{"formula": "La12Co6Au", "sg": "Im-3", "xc": "DFT-r2SCAN", "log moment slope with log volume": 2.80, "hydrostatic bulk modulus [GPa]": 38.2}